First-principles data

| Crystal | Space group | System | Theory | Remark | Result |
|---|---|---|---|---|---|
| Rb2LiRhCl6 | P-3m1 | (10-10) surface, 17.9 Å film | PBE0@PBE | - | IP 6.8 eV |
| hexagonal germanium oxide | - | neutral copper interstitial defect (Cu_i), 27-atom cell, Ge-rich | DFT (r2SCAN) | doubtful: it includes the strain energy of another functional's geometry | defect formation energy 2.9 eV |